Computed values

1. Ba2Cu3F12 in P-1: DFT (r2SCAN) C45 -3.4 GPa, C46 1.0 GPa, C56 -1.5 GPa
2. orthorhombic MgNi₂Ir in Cmmm, No. 65: DFT (r2SCAN) C11 296 GPa, C12 186 GPa, C13 99.2 GPa, C22 242 GPa, C23 158 GPa, C33 343 GPa
3. La3Au3Bi4 in I-43d: r2SCAN+rVV10 C11 122 GPa, C12 50.8 GPa, C44 40.9 GPa
4. tetragonal La₂AgZn₄Ge₃ in P4̄m2, No. 115: DFT (r2SCAN) C11 135 GPa, C12 48.5 GPa, C13 62.8 GPa, C33 130 GPa, C44 46.4 GPa, C66 43.1 GPa
5. monoclinic C₇H₈KNO₃ in P2₁/c, No. 14: r2SCAN+rVV10 C46 0.6 GPa
6. orthorhombic Ta₃Nb₃W₂ in Pmmm, No. 47: DFT (r2SCAN) C44 44.2 GPa, C55 42.9 GPa, C66 72.2 GPa
7. rhombohedral Cu₃(PO₄)F₃ in R3, No. 146: DFT (r2SCAN) C11 61.6 GPa, C12 25.9 GPa, C13 31.5 GPa, C33 109 GPa, C44 15.2 GPa, C14 9.8 GPa
8. TaNbPd4 in Pmmm: DFT (r2SCAN) C11 292 GPa, C12 212 GPa, C13 118 GPa, C22 291 GPa, C23 186 GPa, C33 356 GPa
9. MgAu2Sn in Cmcm: DFT (r2SCAN) C44 8.9 GPa, C55 37.5 GPa, C66 23.3 GPa
10. tetragonal BaGa₂Te₄ in P4/nbm, No. 125: r2SCAN+rVV10 C11 40.7 GPa, C12 16.3 GPa, C13 14.8 GPa, C33 63.4 GPa, C44 14.9 GPa, C66 14.3 GPa
11. monoclinic La₆PSe₂S₃ in C2/m, No. 12: r2SCAN+rVV10 C11 185 GPa, C12 27.0 GPa, C13 32.1 GPa, C22 137 GPa, C23 82.8 GPa, C33 129 GPa
12. trigonal Ti₆Al₂O in P3̄m1, No. 164: DFT (r2SCAN) C11 203 GPa, C12 141 GPa, C13 71.4 GPa, C33 285 GPa, C44 73.7 GPa, C14 -36.0 GPa